We ran r2SCAN on a lone ruthenium atom adsorbed on the (10-11) plane of its own hcp crystal (Ru) (ideal cut, lowest-energy termination) (remark: not checked against measurements; uses lower magnetic states in which it wasn't relaxed) and found that its formation energy (against the bulk) is 0.76 eV.